Calculated properties

Task: estimate the PBEsol result for Al<sub>3</sub>P<sub>2</sub>As (space group P3m1).
Answer: polycrystalline transverse sound velocity 3.926 km s⁻¹ and Debye temperature from elastic wave velocities 470.0 K

Q: What does PET-OMAD-S (machine-learned potential) give for Cs<sub>2</sub>BaCa<sub>2</sub>Se<sub>4</sub> (space group C2/m)?
A: The ΔE<sub>f</sub> is -1.61 eV/atom.

Q: What does r²SCAN give for Ni<sub>7</sub>Al (space group I4/mmm) (under biaxial strain of -0.75% in the (100) plane)?
A: The lowest q = 0 optical phonon frequency ν<sub>opt</sub> (minus sign if imaginary) is 154.4 1/cm.

Task: estimate the r²SCAN result for MnAs<sub>2</sub> (space group Pnnm).
Answer: total magnetic moment per atom 0.33 Bohr magnetons per atom

Task: estimate the SCAN+rVV10 result for Ni<sub>2</sub>Ga<sub>2</sub>Sn (space group P-3m1).
Answer: cell volume per atom 14.8 Å³ per atom

Task: estimate the HSE06 result for MgNiTh<sub>2</sub>N<sub>4</sub> (space group Pmm2).
Answer: ΔE<sub>f</sub> -0.98 eV/atom

Q: What does PET-MAD-S 1.6 (machine-learned potential) give for Ag<sub>2</sub>ZnI<sub>4</sub> (silver tetraiodozincate) (space group P-42m)?
A: The lowest q = 0 optical phonon frequency ν<sub>opt</sub> (minus sign if imaginary) is 26.20 1/cm.

Q: What does r²SCAN give for CaZrPbO5 (space group P-1)?
A: The lattice constant a is 5.524 Å, the lattice parameter b is 6.346 Å, the unit cell dimension c is 7.617 Å, the crystallographic density D<sub>x</sub> is 6.134 g/cm³ and the average nearest-neighbor distance ⟨d<sub>NN</sub>⟩ is 2.113 Å.

Q: What does r²SCAN give for TiSi (titanium monosilicide) (space group P2<sub>1</sub>/m)?
A: The lattice constant a is 3.510 Å, the lattice parameter b is 3.594 Å, the unit cell dimension c is 4.996 Å, the crystallographic density D<sub>x</sub> is 4.275 g/cm³, the average nearest-neighbor distance ⟨d<sub>NN</sub>⟩ is 2.465 Å and the average distance d<sub>avg</sub> from Si to the 9 nearest atoms is 2.568 Å.
When TiSi (orthorhombic, Pnma) is measured, the density is 4.24 g/cm³.

Q: What does SevenNet-0 (machine-learned potential) give for Hg<sub>2</sub>SnSiBi<sub>4</sub> (space group I-4)?
A: The bulk modulus B is 30 GPa.

Task: estimate the PBEsol result for MgGa<sub>2</sub>GeN<sub>4</sub> (space group I-42m).
Answer: lowest q = 0 optical phonon frequency ν<sub>opt</sub> (minus sign if imaginary) 201.5 1/cm, direction-averaged optical dielectric constant 5.595 and static refractive index n(0) averaged over directions 2.365

Task: estimate the r²SCAN+rVV10 result for Sn3S5Te (space group P31m) (remark: doubtful).
Answer: orientationally averaged effective hole mass (harmonic average) 0.986 m0

Q: What does r²SCAN+D3(BJ) give for BaNbSbO6 (space group Cm)?
A: The Γ-point frequency of the computational cell's topmost phonon branch is 841.4 1/cm and the mixing enthalpy with respect to C2/m BaNb<sub>2</sub>O<sub>6</sub> and C2/m BaSb<sub>2</sub>O<sub>6</sub> is 22.29 meV/atom.

Task: estimate the GFN1-xTB (tight binding) result for In<sub>5</sub>P<sub>2</sub>As<sub>2</sub>Sb (space group R3m) (remark: without LO-TO splitting).
Answer: highest phonon wavenumber at q = 0 (without LO–TO splitting) 336 1/cm

Task: estimate the r²SCAN result for AlZrSr₂O₆ (space group No. 225) (lattice fixed to that of Sr₂TiAlO₆).
Answer: average nearest-neighbor distance ⟨d<sub>NN</sub>⟩ 2.028 Å and average Zr-site bond length (6 nearest neighbors) 2.021 Å

Task: estimate the PET-OMat-S+D3(BJ) (machine-learned potential) result for Y<sub>2</sub>Cl<sub>2</sub>I<sub>3</sub>Br (space group P1) (lattice fixed to that of Sc<sub>2</sub>Cl<sub>2</sub>I<sub>3</sub>Br) (remark: without LO-TO splitting).
Answer: highest phonon wavenumber at q = 0 (without LO–TO splitting) 265 1/cm